Computed values

1. amorphous In-Ga-Zn oxide (In:Ga:Zn = 1:1:2), H atom (of a hydroxyl; nearest O at 1.020 and 1.52 Å; its O has Zn at 1.96 Å (which has 4 O), Zn at 2.00 Å (5 O), In at 2.29 Å (6 O)) at interstitial H (charge +1; as a hydroxyl; nearest metals Zn at 2.4 Å, Zn at 2.4 Å, Zn at 2.5 Å, In at 2.7 Å and Zn at 2.8 Å): HSE06 on r2SCAN geometries (remark: such values missed their lab check, which had only other elements; a learned potential made the glass; includes a lasting rearrangement of the glass) quadrupole coupling C_Q of ²H 0.147 MHz, field-gradient asymmetry η 0.06
2. amorphous HfO2 bearing 6.7 fluorine atoms per square nanometer, C atom (in CHO2; bonded to H and 2 O) of reacted HCOOH (split into CHO2 (on Hf) and H (on O)), coverage 0.84 per nm²: r2SCAN ΔSCF on r2SCAN+rVV10 geometries (remark: not checked against measurements; one small patch, and a learned potential made the glass; the surface is metastable, as it has a lower form; other products may be lower; less sure, as electrons probably drifted into a level that the hole pulls down) core-level C 1s binding-energy shift (relative to C bonded to H and 2 O in gaseous HCOOH) -1.59 eV, final-state (screening) part of the C 1s shift (relative to C bonded to H and 2 O in gaseous HCOOH) -2.07 eV
3. single Ge atom adsorbed on Cu(100): r2SCAN+rVV10 (remark: not checked against measurements) adsorption energy from the free atom (negative if bound) -4.448 eV
4. bare (110)-oriented RuAl surface, ordered monolayer of the carboxylic acid C3H6O2 (R-COOH → RCOO* + ½ H2, R = ethyl): BEEF-vdW on rev-vdW-DF2 geometries (remark: this kind of calculation missed its lab check; r2SCAN+rVV10's magnetism here may be an artefact) packing density with the lowest energy per molecule (out of 3.19, 3.99 and 5.32) 5.32 molecules/nm²
5. baddeleyite (O2Zr), (Y_{Zr} + C_{O}) complex, charge +2, at a 3-fold site of O, C1 symmetry, atom: the defect's C, with 2 O, 2 Zr and 1 Y as neighbours: r²SCAN on-site force constant (stiffest axis, with all other atoms held) 34.2 eV/Å², on-site force constant (middle axis, with all other atoms held) 26.0 eV/Å², on-site force constant (softest axis, with all other atoms held) 9.02 eV/Å²
6. MgZnO2 (Pmc21) with In on 12.5% of the Mg sites (2.6×10²¹ cm⁻³), ordered alloy, periodic array of neutral dopants, at the undoped r2SCAN lattice, no spin-orbit coupling: LAK on r2SCAN geometries (remark: not checked against measurements) Fermi level above the conduction band edge (undoped host with as many electrons in jellium) 1.561 eV
7. O diffusion along the coincidence interface of Ru(0001) with β-Si3N4(0001), matched at 25:3 surface cells, rotated by 30°, Si3N4 strained by 2.6% and 2.6%: r²SCAN (remark: this method missed its lab check; an idealized interface) energy of the substitutional O above the most stable state of O there 0.31 eV, energy of the interstitial O above the most stable state of O there 0.00 eV
8. polar o-Hf0.25Zr0.75O2 with 12.5% of the cations replaced by Gd and 3.12% of the O sites left vacant as compensation, stress-free, one quasi-random Zr21Hf7Gd4O62 cell, uniform polarization reversal through the tetragonal structure: r2SCAN+rVV10 (remark: not checked against measurements; the polar phase is strongly distorted; a more distorted form of the stress-free polar phase is lower; the tetragonal structure is distorted; the reversed state isn't stable) barrier to reach the tetragonal phase 5.0 meV per formula unit
9. rocksalt MgO, (v_{Mg} + Sc_{Mg}) complex, charge +2, spin 3/2, about C2v symmetry, nucleus: Sc with 6 O at 2.05 to 2.17 Å, part of the defect, 3.57 Å from the atom with the most spin: DD-PBE0 on HSE06 geometries (remark: not checked against measurements) quadrupole coupling eQVzz/h of ⁴⁵Sc 6.77 MHz
10. gaseous AlAsC12H28, the monomer of Al2(C8H18As)2(Et)4 (C8H18As has SMILES CC(C)(C)[As-]C(C)(C)C), from the crystal with space group P2/c, 2 formula units per primitive cell, hypothetical packing copied from the In analogue: rev-vdW-DF2 dipole moment 1.11 D
11. amorphous SiO2 with 4.1 × 10¹⁴ F atoms/cm², etch step (*O)SiF3 + *Si-F → *O-*Si + SiF4(g) (SiF4 leaving, with a neighbour's F; once the site has reacted with 2 HF), at the Si that starts bonded to F at 1.56, F at 1.57, F at 1.57 and O at 1.60 Å, whose 1.60 Å bond breaks, 1.45 nm² cell: HSE06-D3(BJ)//r2SCAN+rVV10 (remark: one edge is a state of the slab's back; one patch of a glass that a learned potential made; one site of one small amorphous model; the surface is metastable, as it has a lower form) computed gap of the thin slab with its surface states (before the step) 7.71 eV, highest occupied level of the slab (before the step, relative to vacuum) -9.68 eV, lowest unoccupied level of the slab (before the step, relative to vacuum) -1.97 eV, computed gap of the thin slab with its surface states (at the transition state) 7.26 eV, computed gap of the thin slab with its surface states (after the step, with any gaseous product gone) 7.43 eV, highest occupied level of the slab (after the step, with any gaseous product gone, relative to vacuum) -9.62 eV
12. amorphous In-Ga-Zn oxide (In:Ga:Zn = 1:1:4), H atom (neighbours Zn at 1.65 Å (which has 3 O), Zn at 1.89 Å (4 O); nearest O at 2.49 and 2.59 Å) at an O vacancy with one H 2.1 Å away (charge -1; as H on metal; the missing O was bonded to 1 Ga and 2 Zn; the metals nearest to the vacant site are Ga at 1.5 Å, Zn at 1.6 Å, Zn at 1.9 Å, Ga at 3.3 Å and Zn at 3.4 Å): LAK on r2SCAN geometries (remark: such values missed their lab check, which had only other elements; a learned potential made the glass; it may ionize in a larger cell; metals trap two of the electrons, and in HSE06 such forms are almost never as stable as charge +1) quadrupole coupling C_Q of ²H 0.044 MHz, field-gradient asymmetry η 0.56